Calculated properties

[DFT-PBEsol] Y2FeIn8 (Cmmm), Hg-on-In substitution (HgIn) (site 2 of 3), 1 in 24 (remark: doubtful): D(E) averaged from about 0.4 eV below to about 0.4 eV above EF = 0.519 states/eV per atom, spin polarisation in the vicinity of the Fermi level = -9.58 %, maximum local spin moment = 1.627 μB